With r²SCAN, we obtain for a cadmium-for-copper substitution in CuCo2MnN [P2/m] (1 out of 6) a substitution energy of 0.1 eV.
With HSE, we obtain for a gallium-for-germanium substitution in wurtzstannite CdCu2GeS4 (1 out of 4) (remark: doubtful: it includes the strain energy of another functional's geometry) a substitution energy of -0.1 eV.
Calculations on a molybdenum-for-tungsten substitution (next to 8 W) in W5V3 [Im-3m] (1 out of 20) with r2SCAN+SOC yield a substitution energy of 0.0 eV.
With HSE, we obtain for a tin-for-germanium substitution (site 1 of 3) in ordered Si0.5Ge0.5 [P-6m2] (1 out of 24) (remark: doubtful: it includes the strain energy of another functional's geometry) a substitution energy of 0.5 eV.
With HSE, we obtain for a tungsten-for-vanadium substitution in tetragonal zircon VBiO4 [I41/amd] (1 out of 6) (remark: doubtful: it includes the strain energy of another functional's geometry) a substitution energy of 2.7 eV.
Calculations on a gallium-for-indium substitution in wurtzite InAs [P63mc] (1 out of 18) with GGA-PBEsol yield a substitution energy of -0.1 eV.
Calculations on a cadmium-for-gold substitution (site 3 of 4) in Au8Pd3 [C2/m] (1 out of 24) with MACE-MPA-0 (machine-learned potential) yield a substitution energy of -0.7 eV.
Calculations on a cadmium-for-aluminum substitution (site 3 of 3) in Al3Ga2BAs6 [Cm] (1 out of 18) with r²SCAN yield a substitution energy of 1.5 eV.
With GAM, we obtain for Zn substituting for Mg in MgCu5 [F-43m] (1 in 4) a substitution energy of 0.2 eV.
With r2SCAN+SOC, we obtain for a sulfur-for-selenium substitution (next to 3 Cd and 1 Zn) in ZnCd3Se2Te2 [Pm] (1 out of 8) (remark: doubtful: it includes the strain energy of another functional's geometry) a substitution energy of -0.1 eV.
With LDA, we obtain for a sodium-for-niobium substitution in A15 Nb3Ge (1 out of 24) (remark: doubtful: it includes the strain energy of another functional's geometry) a substitution energy of 2.0 eV.
With r2SCAN+D3(BJ), we obtain for a molybdenum-for-tin substitution in SnTi3 [Pm-3m] (1 out of 8) (remark: doubtful: it includes the strain energy of another functional's geometry) a substitution energy of 1.3 eV.
Calculations on a tantalum-for-scandium substitution in BiSc2Se [R-3m] (1 out of 14) with r2SCAN+D3(BJ)-ATM yield a substitution energy of 3.3 eV.
With r2SCAN+SOC, we obtain for a scandium-for-hafnium substitution in Hf2Ge [I4/mcm] (1 out of 16) (remark: doubtful: it includes the strain energy of another functional's geometry) a substitution energy of 0.2 eV.
With r²SCAN, we obtain for a chlorine-for-oxygen substitution (site 3 of 3) in CrLa2O6 [C2/c] (1 out of 24) a substitution energy of 1.7 eV.
Calculations on a silicon-for-gallium substitution in AlGa2As3 [I-4m2] (1-in-10 doping, with -1.2% equibiaxial strain parallel to (001)) with GGA-PBEsol yield a substitution energy of 1.4 eV.
Calculations on a tin-for-indium substitution in InGeTe [R-3m] (1 out of 8) with MACE-MPA-0+D3(BJ) (machine-learned potential) yield a substitution energy of 0.3 eV.
With GGA-PBEsol, we obtain for a thallium-for-indium substitution (5-fold site) in In2Au2Ca [P-1] (1 out of 12) a substitution energy of 0.5 eV.
With r²SCAN, we obtain for a cadmium-for-aluminum substitution (next to 2 As and 2 Sb) in Al3GaAs3Sb [Amm2] (1 out of 12) (remark: doubtful) a substitution energy of 1.3 eV.
Calculations on La substituting for Zr (site 1 of 2) in BaSr3Zr4O12 [Pm] (1 in 8) with HSE yield a substitution energy of 5.1 eV.
Calculations on a palladium-for-rhodium substitution (next to 1 Co and 6 La) in PtCoRh2La6 [R3] (1 out of 8) with GGA-PBEsol yield a substitution energy of 0.1 eV.
Calculations on a tungsten-for-titanium substitution in Ta5Ti [P21/m] (1 out of 4) with PET-OMat-S (machine-learned potential) yield a substitution energy of -0.3 eV.
With GGA-PBEsol, we obtain for a zirconium-for-yttrium substitution in Cu2YO4 [I41/a] (1 out of 4) a substitution energy of -0.4 eV.
Calculations on P substituting for O (next to 4 Sn) in a sheet of Sn3CuO4 (1 in 16) with SevenNet-l3i5 (machine-learned potential) yield a substitution energy of 3.4 eV.
With HSE, we obtain for a bromine-for-sulfur substitution in SnSr2O2S2 [C2/m] (1 out of 8) (remark: doubtful: it includes the strain energy of another functional's geometry) a substitution energy of 1.1 eV.
With HSE, we obtain for Zr substituting for Hf in YHfB4 [P-3m1] (1 in 9) (remark: doubtful: it includes the strain energy of another functional's geometry) a substitution energy of 0.0 eV.
Calculations on a silicon-for-carbon substitution in Nb3TiCN3 [Pm-3m] (1 out of 4) with PET-OMAD-S (machine-learned potential) yield a substitution energy of 3.3 eV.
With GGA-PBEsol, we obtain for a zirconium-for-niobium substitution in Nb6Mg3O11 [P-3m1] (1 out of 12) a substitution energy of -0.7 eV.
With r²SCAN, we obtain for an indium-for-tin substitution (site 2 of 2) in ordered Sn0.25Si0.25Ge0.5 [Pmc21] (1 out of 8) (remark: doubtful) a substitution energy of 0.2 eV.
With GGA-PBEsol, we obtain for a silver-for-zinc substitution in Zn4Cu4Au [I4/mmm] (1 out of 12) (remark: doubtful) a substitution energy of 0.4 eV.
Calculations on a selenium-for-sulfur substitution in FeHgC4N4S4 [I-4] (1 out of 8) with PET-OMat-S (machine-learned potential) (remark: doubtful: it relaxed to a cell whose proportions differ from the given one's by over 8%) yield a substitution energy of 0.4 eV.
Calculations on an iridium-for-cobalt substitution (site 1 of 3) in Co7Rh [P-6m2] (1 out of 21) with GGA-PBEsol yield a substitution energy of 0.1 eV.